Calculated properties

r2SCAN predicts that the Ba-Ca-Al compound Ba$_{2}$Ca$_{2}$Al$_{15}$ in R-3m has an E$_{form}$ of -0.14 eV/atom. the study of a defect (r2SCAN, against HSE06's band edges, with one trapped carrier's self-interaction removed) gives Sn-site Pb (PbSn) in titanium tin oxide (Ti$_{7}$Sn$_{3}$O$_{20}$) in Cmmm an E$_{form}$ (mid-gap Fermi level, growth conditions favoring the defect) of 1.30 eV. r2SCAN predicts that lanthanum silver sulfide (LaAg$_{3}$S$_{3}$) in R-3 has a crystallographic density D$_{x}$ of 5.78 g/cm3, an energy relative to competing phases of 37 meV/atom and an E$_{coh}$ of 4.02 eV/atom. r2SCAN+rVV10 gives HgGeS in P2$_{1}$/m a volume per atom of 24.3 Å3/atom. HSE06, as a correction to r2SCAN+rVV10 gives a (01-18)-oriented surface of lead tin telluride (Pb$_{3}$SnTe$_{4}$) in R-3m an ionisation potential at the HSE06 level of 4.32 eV and a depth of the HSE06 conduction band edge below the vacuum level at the most stable surface of 3.57 eV. r2SCAN predicts that Nd2CuGe3 in Fmmm has an elastic shear modulus of 63 GPa and an elastic modulus (E) of 153 GPa. GW (G0W0 from r2SCAN) predicts that Al$_{5}$As$_{3}$Se$_{3}$ in Pmm2 (start: r²SCAN) has a computed energy gap of 2.66 eV. r2SCAN gives a barium superoxide(021) slab in C2/c a specific surface energy of 0.29 J/m2.